DFT results

triclinic Hf1 S2 Se1 Sn2 Te3 (P1) by TM → density of states within about 0.4 eV of the Fermi level 0.360 states/eV per atom
LiUN2 (I41/amd), B substituting for N, 1 in 16 by r2SCAN → density of states within about 0.4 eV of the Fermi level 0.422 states/eV per atom, spin polarisation near the Fermi level 67.07 %, net spin moment of the cell 6 μB, largest spin moment on one atom 1.065 μB
trigonal Hf4 Se5 Ta1 Te5 (P3m1), La at the Hf position (site 4 of 4), 1 in 12 by HSE06+D3(BJ) → density of states within about 0.4 eV of the Fermi level 0.227 states/eV per atom
tetragonal In1 Sn2 Y2 (P4/mbm), neutral Y antisite on the In site, 30-atom cell by HSE06 → density of states within about 0.4 eV of the Fermi level 0.489 states/eV per atom
Hf9Zr13Ta2N24 (P31m), close pair by r2SCAN → density of states within about 0.4 eV of the Fermi level 0.259 states/eV per atom
trigonal Al2 Co1 Cu3 Hf2 (P3m1), neutral interstitial Al, 32-atom cell by PBEsol → density of states within about 0.4 eV of the Fermi level 0.448 states/eV per atom
tetra-auricupride (AuCu), Co at the Au position, 1 in 16 by r2SCAN → density of states within about 0.4 eV of the Fermi level 0.311 states/eV per atom, spin polarisation near the Fermi level -15.56 %, net spin moment of the cell 1.827 μB, largest spin moment on one atom 1.945 μB
BaAuCu (P-6m2) by SCAN+rVV10 (remark: doubtful) → density of states within about 0.4 eV of the Fermi level 0.392 states/eV per atom
trigonal Fe2 Si3 (P-3m1) by HSE06 → density of states within about 0.4 eV of the Fermi level 0.458 states/eV per atom
rhombohedral Al1 Ba1 Pd2 (R-3m) by r2SCAN → density of states within about 0.4 eV of the Fermi level 0.450 states/eV per atom
PtPd12In3 (P4/mmm) by r2SCAN → density of states within about 0.4 eV of the Fermi level 0.891 states/eV per atom
rhombohedral ordered Sr0.375Ca0.625 (R-3m), neutral Sr monovacancy (next to 12 Sr), 32-atom cell by PBEsol → density of states within about 0.4 eV of the Fermi level 1.230 states/eV per atom
BaPd4Bi2 (P42/mnm) by r2SCAN → density of states within about 0.4 eV of the Fermi level 0.529 states/eV per atom
tetragonal Ag4 Al1 Ca2 Zn3 (P-4m2), neutral Ag monovacancy (site 2 of 3), 30-atom cell by optB88-vdW (remark: doubtful) → density of states within about 0.4 eV of the Fermi level 0.433 states/eV per atom
LaCu3 (P63/mmc) by PBEsol → density of states within about 0.4 eV of the Fermi level 0.594 states/eV per atom, highest zone-centre vibration of the computed cell 215.9 cm⁻¹
hexagonal Ca1 Cu2 Zn3 (P6/mmm), Na at the Ca position, 1 in 6 by HSE06 → density of states within about 0.4 eV of the Fermi level 0.363 states/eV per atom